DFT results

[hybrid DFT (HSE06)] AgAu2In2Ni [P3m1, #156]: E_form = -0.1 eV per atom
[DFT (LDA)] ScTi3Bi2P2 [P-3m1], P3m1 order with 2% unlike pairs (remark: doubtful: it includes the strain energy of another functional's geometry): E_form = -1.0 eV per atom
[PET-OMat-S (machine-learned potential)] Pt3CuSn6 [R-3m]: E_form = -0.4 eV per atom
[rMS-RPBEl] BiSc [Pm-3m, #221]: E_form = -0.5 eV per atom